crystal; space group; case; theory; remark; top zone-centre optical mode [cm⁻¹]
InCuSn2; P4/mmm; -; PET-OMat-S (machine-learned potential); without LO-TO splitting; 123
Sn3CaBaO8; Cm; -; rigid-ion Morse (force field); without LO-TO splitting; 763
Ni2AlFe3; P3m1; -; r2SCAN; without LO-TO splitting; 362
Cu3TaSe2Te2; Cmm2; -; r2SCAN; without LO-TO splitting; 275
InGaAs2; R3m; -; PET-OMat-S (machine-learned potential); without LO-TO splitting; 242
ZrSHCl; R3m; -1.2% uniaxial strain along [1-100]; rVV10; without LO-TO splitting; 1338
Pb2ZnSnSe4; P2/m; -; r2SCAN; without LO-TO splitting; 160
beta-ZrSi; Cmcm; +1.2% uniaxial strain along [010]; r2SCAN; without LO-TO splitting; 398
ZrVCN; I41md; -; SevenNet-l3i5 (machine-learned potential); without LO-TO splitting; 608
ZrLiNaSe3; C2/m; -1.6% biaxial strain in the (001) plane; PET-MAD-S 1.6 (machine-learned potential); without LO-TO splitting; 295
Ca9Te2Se; C2/m; -; MACE-MPA-0 (machine-learned potential); without LO-TO splitting; 164
CdRhF6; R-3; -; r2SCAN; without LO-TO splitting; 605